| crystal | symmetry | system | functional | remark | result |
|---|---|---|---|---|---|
| SrPdAuSi2 | No. 119 | under uniaxial strain of +2.4% in the [110] direction, other dimensions fixed | MACE-MPA-0 (machine-learned potential) | - | E_strained − E_unstrained 3.779 meV/atom; uniaxial stress (+ tensile, − compressive) 2.512 GPa |
| SnGeSTe | Cm | - | HSE06 | - | volume per atom 26.8 Å3/atom |
| Ca4PTe2Cl | No. 139 | - | PET-OMAD-S (machine-learned potential) | - | single-crystal elastic constant C44 17.83 GPa; VRH Poisson's ratio 0.236; longitudinal sound speed in the polycrystalline material 4.401 km/s; transverse sound velocity v_t of the polycrystalline aggregate 2.587 km/s; elastic Debye temperature θ_D 280.1 K |
| Ta2NbAu6Ga3 | Cmmm | - | HSE03 | - | density of states within about 0.4 eV of the Fermi energy 0.403 states/eV per atom |
| RhAu2Zn3 | No. 123 | - | PBEsol | - | product of resistivity and electron mean free path along the c direction 12.54 10⁻¹⁶ Ω m² |
| HfGaAl | No. 129 | - | PBEsol | - | electron-phonon resistivity at 300 K 22.7 μΩ cm |
| ScInN2 | No. 156 | external pressure of 12 GPa | r2SCAN | - | volume per atom 13.3 Å3/atom |
| A15 V3Ge | - | +1.2% [110] uniaxial strain | r²SCAN+rVV10 | - | density of states within about 0.2 eV of the Fermi energy 1.387 states/eV per atom; E_strained − E_unstrained 0.701 meV/atom; uniaxial stress (+ tensile, − compressive) 1.707 GPa |
| VZn | P21/m | - | LDA | doubtful | Fermi velocity averaged over the Fermi surface 2.215 10⁵ m/s |
| Ga3AlP4 | No. 160 | -1.6% [0001] uniaxial strain | AM05 | - | calculated E_gap 1.40 eV |
| Ca6ZrSe8 | No. 225 | biaxially strained by -1.5% in the (001) plane | PBEsol | without LO-TO splitting | ω_max(Γ) 269 1/cm |
| CaTl2Br4 | C2/m | - | r2SCAN | - | hole effective mass (harmonic mean over directions) 1.165 m_0 |
| CrCuTe4 | No. 10 | - | optPBE-vdW | - | calculated E_gap 0.00 eV |
| Zn2Hg2SSe2Te | Pmm2 | - | LDA | - | elastic Debye temperature θ_D 198.4 K |
| stannite Cu2CdSiTe4 | - | - | HISS+SOC | - | volume per atom 28.0 Å3/atom |
| rutile tin(IV) oxide | No. 136 | +3% equibiaxial strain in (100), other strain components zero | rigid-ion Morse (force field) | - | frequency of the lowest Γ-point optical mode (negative values denote imaginary frequencies) 161.5 1/cm |
| Re2FeAl | Pmmm | - | HSE06 | - | density of states within about 0.4 eV of the Fermi energy 0.426 states/eV per atom; spin polarisation of the electronic states near the Fermi level -11.95 %; maximum local spin moment 2.966 Bohr magnetons |
| Rb2PdF3Br | No. 38 | in the unit cell of K2PdF3Br | HSE06 | - | calculated E_gap 2.75 eV |
| Ba2Co2Zn | No. 166 | - | SevenNet-0 (machine-learned potential) | doubtful: it relaxed to a cell whose proportions differ from the given one's by over 8%; without LO-TO splitting | ω_max(Γ) 219 1/cm |
| RuSeF | No. 156 | - | r2SCAN | doubtful: it includes the strain energy of another functional's geometry | E_f -0.86 eV/atom |
| MgY4Se7 | No. 8 | +2% [010] uniaxial strain | PBEsol | doubtful | ⟨ε_∞⟩ 8.576; long-wavelength refractive index n_∞ averaged over polarisation directions 2.928 |
| Al4Pb | No. 87 | - | LDA | - | volume per atom 19.6 Å3/atom |
| LiSrZnF6 | No. 149 | - | r2SCAN | - | volume per atom 13.3 Å3/atom |
| TaVN2 | P31m | on the lattice of TaNbN2 | PBEsol | - | average nearest-neighbour interatomic distance 2.051 Å; average distance from the V site to its first coordination shell 2.108 Å |